optPBE-vdW run on K2PdS2, (100) film, about 9 Å thick finished: work function Φ = 3.0 eV